Ag(110) (Fm$\bar{3}$m)/CaCrO$_4$(101) (I4$_1$/amd) junction, coincidence cell 4 / r2SCAN+rVV10 / smallest cross-interface atomic separation 2.33 angstrom / interface dipole barrier 0.708 eV
I4/mmm TiGa3(001) on I4/mmm Ba2SnO4(001) / r2SCAN+rVV10 / smallest cross-interface atomic separation 1.80 angstrom / interface dipole barrier 3.29 eV
TiGe$_2$(010) (Fddd)/Nb$_2$O$_5$(100) (C2/c) junction, coincidence cell 2 / r2SCAN+rVV10 / smallest cross-interface atomic separation 1.93 angstrom / interface dipole barrier -0.361 eV
Mo(100) (Im$\bar{3}$m)/Cu$_2$MgSiS$_4$(110) (Pmn2$_1$) junction / r2SCAN+rVV10 / smallest cross-interface atomic separation 2.38 angstrom / interface dipole barrier -0.269 eV
MoSi$_2$(001) (I4/mmm)/InF$_3$(10$\bar{1}$1) (R$\bar{3}$c) junction / r2SCAN+rVV10 / smallest cross-interface atomic separation 1.62 angstrom / interface dipole barrier -2.31 eV
Yb(111) (Fm$\bar{3}$m)/YOF(0001) (R$\bar{3}$m) junction / r2SCAN+rVV10 / smallest cross-interface atomic separation 2.32 angstrom / interface dipole barrier 0.817 eV
Nb(100) (Im$\bar{3}$m)/BaTe$_2$(112) (I4/mcm) junction / r2SCAN+rVV10 / smallest cross-interface atomic separation 2.83 angstrom / interface dipole barrier -0.447 eV
YSi$_2$(10$\bar{1}$1) (P6/mmm)/Ca$_3$Ti$_2$O$_7$(110) (Cmc2$_1$) junction / r2SCAN+rVV10 / smallest cross-interface atomic separation 2.17 angstrom / interface dipole barrier 1.02 eV
YPd$_3$(110) (Pm$\bar{3}$m)/Ba$_3$Nb$_2$O$_8$(01$\bar{1}$2) (R$\bar{3}$m) junction, coincidence cell 2 / r2SCAN+rVV10 / smallest cross-interface atomic separation 2.18 angstrom / interface dipole barrier 1.09 eV
Cmcm HfTe5(010) on Fm-3m Rb2O(111) / r2SCAN+rVV10 / smallest cross-interface atomic separation 3.63 angstrom / interface dipole barrier 3.10 eV
Cu$_2$GeS$_3$(010) (Cc)/C(110) (Fd$\bar{3}$m) junction / r2SCAN+rVV10 / smallest cross-interface atomic separation 1.85 angstrom
VN(100) (Fm$\bar{3}$m)/AlSb(100) (F$\bar{4}$3m) junction / r2SCAN+rVV10 / smallest cross-interface atomic separation 1.89 angstrom / interface dipole barrier -0.918 eV
Re(10$\bar{1}$0) (P6$_3$/mmc)/BaSi$_2$O$_5$(100) (Pnma) junction / r2SCAN+rVV10 / smallest cross-interface atomic separation 2.19 angstrom / interface dipole barrier 3.95 eV
WTe$_2$(001) (Pmn2$_1$)/SrHCl(001) (P4/nmm) junction / r2SCAN+rVV10 / smallest cross-interface atomic separation 3.48 angstrom / interface dipole barrier -0.0675 eV
ZrSi(001) (Cmcm)/Ge$_4$As$_2$Te$_7$(0001) (R$\bar{3}$m) junction / r2SCAN+rVV10 / smallest cross-interface atomic separation 2.76 angstrom / interface dipole barrier -0.816 eV
P63/mmc Lu(0001) on Fm-3m Rb2O(111) / r2SCAN+rVV10 / smallest cross-interface atomic separation 3.91 angstrom / interface dipole barrier 1.78 eV
YMg(100) (Pm$\bar{3}$m)/ZrO$_2$(100) (P4$_2$/nmc) junction / r2SCAN+rVV10 / smallest cross-interface atomic separation 2.25 angstrom / interface dipole barrier 0.811 eV
R-3m NaYS2(10-14) on Fd-3m Si(100) / r2SCAN+rVV10 / smallest cross-interface atomic separation 2.27 angstrom
Fe$_4$N(110) (Pm$\bar{3}$m)/SnTe(110) (Fm$\bar{3}$m) junction / r2SCAN+rVV10 / smallest cross-interface atomic separation 2.57 angstrom / interface dipole barrier -0.502 eV
Pm-3m HoRh(100) on Fm-3m CaO(100), fit 2 / r2SCAN+rVV10 / smallest cross-interface atomic separation 2.25 angstrom / interface dipole barrier 2.42 eV
Pbcn V2C(110) on Fd-3m C(110) / r2SCAN+rVV10 / smallest cross-interface atomic separation 2.01 angstrom
Mn$_2$Au(001) (I4/mmm)/MgSe$_2$(100) (Pa$\bar{3}$) junction / r2SCAN+rVV10 / smallest cross-interface atomic separation 2.46 angstrom / interface dipole barrier -1.34 eV
MnPt(110) (P4/mmm)/RbLuSe$_2$(0001) (R$\bar{3}$m) junction / r2SCAN+rVV10 / smallest cross-interface atomic separation 3.73 angstrom / interface dipole barrier 2.92 eV
Au(111) (Fm$\bar{3}$m)/GeAsSe(001) (Pnna) junction / r2SCAN+rVV10 / smallest cross-interface atomic separation 2.67 angstrom / interface dipole barrier 0.831 eV